Computed values

compound  system  method  remark  result
gaseous GeMe3(iPr)  name: isopropyltrimethylgermane  binary-encounter-Bethe (BEB) theory on G0W0 levels//ωB97X-D3(BJ)  not checked against measurements  total ionisation cross section σ_ion for 10 eV electrons 0.0640 Å²; total ionisation cross section σ_ion for 12 eV electrons 0.793 Å²; total ionisation cross section σ_ion for 15 eV electrons 3.07 Å²; total ionisation cross section σ_ion for 20 eV electrons 8.53 Å²; total ionisation cross section σ_ion for 30 eV electrons 16.1 Å²; total ionisation cross section σ_ion for 50 eV electrons 21.8 Å²
gaseous ZnCpEt  name: (cyclopentadienyl)(ethyl)zinc  binary-encounter-Bethe (BEB) theory on G0W0 levels//ωB97X-D3(BJ)  not checked against measurements  total ionisation cross section σ_ion for 10 eV electrons 0.518 Å²; total ionisation cross section σ_ion for 12 eV electrons 1.47 Å²; total ionisation cross section σ_ion for 15 eV electrons 3.60 Å²; total ionisation cross section σ_ion for 20 eV electrons 7.93 Å²; total ionisation cross section σ_ion for 30 eV electrons 14.4 Å²; total ionisation cross section σ_ion for 50 eV electrons 19.7 Å²
gaseous MoF2(OH)  name: difluoro(hydroxo)molybdenum  binary-encounter-Bethe (BEB) theory on G0W0 levels//ωB97X-D3(BJ)  not checked against measurements  total ionisation cross section σ_ion for 10 eV electrons 0.0791 Å²; total ionisation cross section σ_ion for 12 eV electrons 0.387 Å²; total ionisation cross section σ_ion for 15 eV electrons 0.998 Å²; total ionisation cross section σ_ion for 20 eV electrons 2.80 Å²; total ionisation cross section σ_ion for 30 eV electrons 5.52 Å²; total ionisation cross section σ_ion for 50 eV electrons 8.11 Å²
gaseous InMe3(SMe2)  name: (dimethyl sulfide)trimethylindium  binary-encounter-Bethe (BEB) theory on G0W0 levels//ωB97X-D3(BJ)  not checked against measurements  total ionisation cross section σ_ion for 10 eV electrons 0.554 Å²; total ionisation cross section σ_ion for 12 eV electrons 1.65 Å²; total ionisation cross section σ_ion for 15 eV electrons 4.45 Å²; total ionisation cross section σ_ion for 20 eV electrons 10.1 Å²; total ionisation cross section σ_ion for 30 eV electrons 18.1 Å²; total ionisation cross section σ_ion for 50 eV electrons 24.3 Å²
gaseous SnMeI3  name: triiodo(methyl)tin  binary-encounter-Bethe (BEB) theory on G0W0 levels//ωB97X-D3(BJ)  not checked against measurements  total ionisation cross section σ_ion for 10 eV electrons 0.143 Å²; total ionisation cross section σ_ion for 12 eV electrons 2.61 Å²; total ionisation cross section σ_ion for 15 eV electrons 7.08 Å²; total ionisation cross section σ_ion for 20 eV electrons 13.1 Å²; total ionisation cross section σ_ion for 30 eV electrons 20.0 Å²; total ionisation cross section σ_ion for 50 eV electrons 23.7 Å²
gaseous SiMe2(CF3)  name: dimethyl(trifluoromethyl)silicon  binary-encounter-Bethe (BEB) theory on G0W0 levels//ωB97X-D3(BJ)  not checked against measurements  total ionisation cross section σ_ion for 10 eV electrons 0.160 Å²; total ionisation cross section σ_ion for 12 eV electrons 0.414 Å²; total ionisation cross section σ_ion for 15 eV electrons 1.21 Å²; total ionisation cross section σ_ion for 20 eV electrons 3.87 Å²; total ionisation cross section σ_ion for 30 eV electrons 8.43 Å²; total ionisation cross section σ_ion for 50 eV electrons 12.6 Å²
gaseous HCO  name: formyl radical  binary-encounter-Bethe (BEB) theory on G0W0 levels//ωB97X-D3(BJ)  not checked against measurements  total ionisation cross section σ_ion for 10 eV electrons 0.0292 Å²; total ionisation cross section σ_ion for 12 eV electrons 0.146 Å²; total ionisation cross section σ_ion for 15 eV electrons 0.318 Å²; total ionisation cross section σ_ion for 20 eV electrons 0.900 Å²; total ionisation cross section σ_ion for 30 eV electrons 2.05 Å²; total ionisation cross section σ_ion for 50 eV electrons 3.15 Å²
gaseous SnH3  name: tin trihydride  binary-encounter-Bethe (BEB) theory on G0W0 levels//ωB97X-D3(BJ)  not checked against measurements  total ionisation cross section σ_ion for 10 eV electrons 0.271 Å²; total ionisation cross section σ_ion for 12 eV electrons 0.639 Å²; total ionisation cross section σ_ion for 15 eV electrons 1.81 Å²; total ionisation cross section σ_ion for 20 eV electrons 3.43 Å²; total ionisation cross section σ_ion for 30 eV electrons 5.21 Å²; total ionisation cross section σ_ion for 50 eV electrons 5.97 Å²
gaseous AuH  name: gold monohydride  binary-encounter-Bethe (BEB) theory on G0W0 levels//ωB97X-D3(BJ)  not checked against measurements  total ionisation cross section σ_ion for 10 eV electrons 0.0300 Å²; total ionisation cross section σ_ion for 12 eV electrons 0.424 Å²; total ionisation cross section σ_ion for 15 eV electrons 1.57 Å²; total ionisation cross section σ_ion for 20 eV electrons 3.30 Å²; total ionisation cross section σ_ion for 30 eV electrons 5.40 Å²; total ionisation cross section σ_ion for 50 eV electrons 6.94 Å²
gaseous Hf(NH2)2(NMe2)2  name: diamidobis(dimethylamido)hafnium  binary-encounter-Bethe (BEB) theory on G0W0 levels//ωB97X-D3(BJ)  not checked against measurements  total ionisation cross section σ_ion for 10 eV electrons 0.912 Å²; total ionisation cross section σ_ion for 12 eV electrons 2.38 Å²; total ionisation cross section σ_ion for 15 eV electrons 5.39 Å²; total ionisation cross section σ_ion for 20 eV electrons 11.7 Å²; total ionisation cross section σ_ion for 30 eV electrons 20.4 Å²; total ionisation cross section σ_ion for 50 eV electrons 27.4 Å²
gaseous RhCl(OH)  name: chloro(hydroxo)rhodium  binary-encounter-Bethe (BEB) theory on G0W0 levels//ωB97X-D3(BJ)  not checked against measurements  total ionisation cross section σ_ion for 10 eV electrons 0.00933 Å²; total ionisation cross section σ_ion for 12 eV electrons 0.453 Å²; total ionisation cross section σ_ion for 15 eV electrons 2.02 Å²; total ionisation cross section σ_ion for 20 eV electrons 4.57 Å²; total ionisation cross section σ_ion for 30 eV electrons 7.92 Å²; total ionisation cross section σ_ion for 50 eV electrons 10.7 Å²
gaseous B(SMe)3  name: tris(methanethiolato)borane  binary-encounter-Bethe (BEB) theory on G0W0 levels//ωB97X-D3(BJ)  not checked against measurements  total ionisation cross section σ_ion for 10 eV electrons 0.455 Å²; total ionisation cross section σ_ion for 12 eV electrons 1.87 Å²; total ionisation cross section σ_ion for 15 eV electrons 4.79 Å²; total ionisation cross section σ_ion for 20 eV electrons 10.4 Å²; total ionisation cross section σ_ion for 30 eV electrons 17.9 Å²; total ionisation cross section σ_ion for 50 eV electrons 23.1 Å²
gaseous TiCl2(NH2)  name: amidodichlorotitanium  binary-encounter-Bethe (BEB) theory on Hartree-Fock orbitals with an ωB97M-V threshold  not checked against measurements  total ionisation cross section σ_ion for 10 eV electrons 0.0839 Å²; total ionisation cross section σ_ion for 12 eV electrons 0.224 Å²
gaseous Hf(vinyl)4  name: tetravinylhafnium  binary-encounter-Bethe (BEB) theory on Hartree-Fock orbitals with an ωB97M-V threshold  not checked against measurements  total ionisation cross section σ_ion for 10 eV electrons 0.225 Å²; total ionisation cross section σ_ion for 12 eV electrons 2.03 Å²
gaseous IrI3  name: iridium triiodide  binary-encounter-Bethe (BEB) theory on G0W0 levels//ωB97X-D3(BJ)  not checked against measurements; a ground state's spin is unsure  total ionisation cross section σ_ion for 10 eV electrons 0.872 Å²; total ionisation cross section σ_ion for 12 eV electrons 3.18 Å²; total ionisation cross section σ_ion for 15 eV electrons 7.69 Å²; total ionisation cross section σ_ion for 20 eV electrons 13.4 Å²; total ionisation cross section σ_ion for 30 eV electrons 19.8 Å²; total ionisation cross section σ_ion for 50 eV electrons 23.5 Å²
gaseous RhBr  name: rhodium monobromide  binary-encounter-Bethe (BEB) theory on G0W0 levels//ωB97X-D3(BJ)  not checked against measurements  total ionisation cross section σ_ion for 10 eV electrons 0.374 Å²; total ionisation cross section σ_ion for 12 eV electrons 1.50 Å²; total ionisation cross section σ_ion for 15 eV electrons 3.54 Å²; total ionisation cross section σ_ion for 20 eV electrons 6.13 Å²; total ionisation cross section σ_ion for 30 eV electrons 9.16 Å²; total ionisation cross section σ_ion for 50 eV electrons 11.2 Å²
gaseous RuOBr3  name: tribromooxoruthenium  binary-encounter-Bethe (BEB) theory on G0W0 levels//ωB97X-D3(BJ)  not checked against measurements  total ionisation cross section σ_ion for 10 eV electrons 0.0375 Å²; total ionisation cross section σ_ion for 12 eV electrons 0.891 Å²; total ionisation cross section σ_ion for 15 eV electrons 3.71 Å²; total ionisation cross section σ_ion for 20 eV electrons 8.33 Å²; total ionisation cross section σ_ion for 30 eV electrons 14.1 Å²; total ionisation cross section σ_ion for 50 eV electrons 18.3 Å²
gaseous SiMe3(dmp)  name: (3-dimethylaminopropyl)trimethylsilane  binary-encounter-Bethe (BEB) theory on G0W0 levels//ωB97X-D3(BJ)  not checked against measurements  total ionisation cross section σ_ion for 10 eV electrons 0.243 Å²; total ionisation cross section σ_ion for 12 eV electrons 1.13 Å²; total ionisation cross section σ_ion for 15 eV electrons 4.13 Å²; total ionisation cross section σ_ion for 20 eV electrons 11.3 Å²; total ionisation cross section σ_ion for 30 eV electrons 21.4 Å²; total ionisation cross section σ_ion for 50 eV electrons 29.3 Å²
gaseous TiCl2(OtBu)  name: (tert-butoxo)dichlorotitanium  binary-encounter-Bethe (BEB) theory on G0W0 levels//ωB97X-D3(BJ)  not checked against measurements  total ionisation cross section σ_ion for 10 eV electrons 0.0622 Å²; total ionisation cross section σ_ion for 12 eV electrons 0.376 Å²; total ionisation cross section σ_ion for 15 eV electrons 2.94 Å²; total ionisation cross section σ_ion for 20 eV electrons 8.28 Å²; total ionisation cross section σ_ion for 30 eV electrons 15.8 Å²; total ionisation cross section σ_ion for 50 eV electrons 21.9 Å²
gaseous GeMe3(NSi2H6)  name: (disilylamino)trimethylgermane  binary-encounter-Bethe (BEB) theory on G0W0 levels//ωB97X-D3(BJ)  not checked against measurements  total ionisation cross section σ_ion for 10 eV electrons 0.0874 Å²; total ionisation cross section σ_ion for 12 eV electrons 0.682 Å²; total ionisation cross section σ_ion for 15 eV electrons 3.41 Å²; total ionisation cross section σ_ion for 20 eV electrons 9.44 Å²; total ionisation cross section σ_ion for 30 eV electrons 17.6 Å²; total ionisation cross section σ_ion for 50 eV electrons 23.3 Å²
gaseous Si(vinyl)2  name: divinylsilicon  binary-encounter-Bethe (BEB) theory on G0W0 levels//ωB97X-D3(BJ)  not checked against measurements  total ionisation cross section σ_ion for 10 eV electrons 0.454 Å²; total ionisation cross section σ_ion for 12 eV electrons 1.47 Å²; total ionisation cross section σ_ion for 15 eV electrons 3.35 Å²; total ionisation cross section σ_ion for 20 eV electrons 6.60 Å²; total ionisation cross section σ_ion for 30 eV electrons 11.1 Å²; total ionisation cross section σ_ion for 50 eV electrons 14.1 Å²
gaseous SnCl(NMe2)  name: chloro(dimethylamido)tin  binary-encounter-Bethe (BEB) theory on Hartree-Fock orbitals with an ωB97M-V threshold  not checked against measurements  total ionisation cross section σ_ion for 10 eV electrons 0.365 Å²; total ionisation cross section σ_ion for 12 eV electrons 1.14 Å²; total ionisation cross section σ_ion for 15 eV electrons 2.96 Å²
gaseous AuMe(NH3)  name: ammine(methyl)gold  binary-encounter-Bethe (BEB) theory on G0W0 levels//ωB97X-D3(BJ)  not checked against measurements  total ionisation cross section σ_ion for 10 eV electrons 0.436 Å²; total ionisation cross section σ_ion for 12 eV electrons 1.71 Å²; total ionisation cross section σ_ion for 15 eV electrons 3.81 Å²; total ionisation cross section σ_ion for 20 eV electrons 6.99 Å²; total ionisation cross section σ_ion for 30 eV electrons 11.2 Å²; total ionisation cross section σ_ion for 50 eV electrons 14.4 Å²
gaseous OsOCl  name: chlorooxoosmium  binary-encounter-Bethe (BEB) theory on Hartree-Fock orbitals with an ωB97M-V threshold  not checked against measurements  total ionisation cross section σ_ion for 10 eV electrons 0.0492 Å²; total ionisation cross section σ_ion for 12 eV electrons 0.378 Å²; total ionisation cross section σ_ion for 15 eV electrons 1.26 Å²